Simulation summary

With r²SCAN, we obtain for a neutral Hf vacancy in Sr4Hf3SnO12 in P-1 (Hf-rich) an E_f of 16.6 eV.

Calculations on a neutral N monovacancy in tetragonal MgHf₄N₅ in I4/m, No. 87 (N-rich) with r²SCAN yield an E_f of 4.2 eV.

With r²SCAN, we obtain for a neutral O monovacancy in melilite-type Dy₂Be₂GeO₇ (O-rich) an E_f of 4.3 eV.

Calculations on a neutral O vacancy in Sr2NiTaO6 in I4/m (O-rich) with r²SCAN yield an E_f of 2.0 eV.

Calculations on a neutral Ir vacancy in RbIrS2 in R-3m (Ir-rich) with r²SCAN yield an E_f of 3.3 eV.

Calculations on a neutral O monovacancy in mayenite electride (Ca₆Al₇O₁₆) (O-rich) with r²SCAN yield an E_f of 6.3 eV.

Calculations on a neutral Zn monovacancy in tetragonal ZnBeTe₂ in P4̄m2, No. 115 (Zn-rich) with r²SCAN yield an E_f of 2.5 eV.

Calculations on a neutral La vacancy in La3Rh4Ge4 in Immm (La-rich) with r²SCAN yield an E_f of 4.4 eV.

Calculations on a neutral N monovacancy in cubic Eu₃InN in Pm3̄m, No. 221 (N-rich) with r²SCAN yield an E_f of 1.9 eV.

Calculations on a neutral F monovacancy in rhombohedral HgSnF₆ in R3̄, No. 148 (F-rich) with r2SCAN+rVV10 yield an E_f of 4.3 eV.

Calculations on a neutral Sc monovacancy in rhombohedral YScSe₂ in R3m, No. 160 (Sc-rich) with r2SCAN+rVV10 yield an E_f of 1.1 eV.

With r²SCAN, we obtain for a neutral N vacancy in Ti2BN in Cmcm (N-rich) an E_f of 3.8 eV.

Calculations on a neutral vanadium monovacancy in trigonal MgV₂Ru₃ in P3̄m1, No. 164 (V-rich) with r²SCAN yield an E_f of 3.5 eV.

With r²SCAN, we obtain for a neutral Cu monovacancy in tetragonal Cu₄TiS₄ in I4̄2m, No. 121 (Cu-rich) an E_f of 0.7 eV.

With r²SCAN, we obtain for a neutral Ca monovacancy in orthorhombic SrCaSn in Pnma, No. 62 (Ca-rich) an E_f of 2.5 eV.

With r²SCAN, we obtain for a neutral Al vacancy in CaPtAl3 in I4mm (Al-rich) an E_f of 1.6 eV.

Calculations on a neutral Se vacancy in V4SiSe4S4 in I-4m2 (Se-rich) with r2SCAN+rVV10 yield an E_f of 2.5 eV.

With r²SCAN, we obtain for a neutral Mg vacancy in BiMg2O4 in Fd-3m (Mg-rich) an E_f of 7.2 eV.

With r²SCAN, we obtain for a neutral Mn monovacancy in cubic VMnGa₈ in Pm3̄m, No. 221 (Mn-rich) an E_f of 3.2 eV.

Calculations on a neutral O monovacancy in natrotantite (Na₂Ta₄O₁₁) (O-rich) with r²SCAN yield an E_f of 4.8 eV.

Calculations on a neutral Ti monovacancy in monoclinic PbTi₂O₆ in C2/m, No. 12 (Ti-rich) with r²SCAN yield an E_f of 13.5 eV.

With r²SCAN, we obtain for a neutral O monovacancy in tetragonal Ag₂MgGeO₄ in I4̄, No. 82 (O-rich) an E_f of 3.2 eV.

With r2SCAN+rVV10, we obtain for a neutral Ag monovacancy in tetragonal Ag₃GeS₄ in I4̄2m, No. 121 (Ag-rich) an E_f of 1.2 eV.

Calculations on a neutral O monovacancy in hexagonal Cs₂ZrGe₃O₉ in P6₃/m, No. 176 (O-rich) with r²SCAN yield an E_f of 3.7 eV.

Calculations on a neutral Ga monovacancy in orthorhombic LuPdGa in Pnma, No. 62 (Ga-rich) with r²SCAN yield an E_f of 2.1 eV.

Calculations on a neutral N vacancy in ZrTi3N4 in Cmmm (N-rich) with r²SCAN yield an E_f of 3.0 eV.

Calculations on a neutral Hg vacancy in HgBeTe2 in I-42d (Hg-rich) with r2SCAN+rVV10 yield an E_f of 1.6 eV.

Calculations on a neutral O monovacancy in orthorhombic Ba₃LaMn₂O₈ in Amm2, No. 38 (O-rich) with r²SCAN yield an E_f of 3.5 eV.

With r²SCAN, we obtain for a neutral O monovacancy in monoclinic Sm₃SbO₃ in C2/m, No. 12 (O-rich) an E_f of 6.5 eV.

Calculations on a neutral Se monovacancy in monoclinic Dy₄Se₇ in Pc, No. 7 (Se-rich) with r²SCAN yield an E_f of -0.3 eV.

With r2SCAN+rVV10, we obtain for a neutral In monovacancy in monoclinic BaIn₂P₂ in P2₁/m, No. 11 (In-rich) an E_f of 2.3 eV.

With r²SCAN, we obtain for a neutral N monovacancy in tetragonal La₃Co₄B₄N₃ in I4/mmm, No. 139 (N-rich) an E_f of 1.8 eV.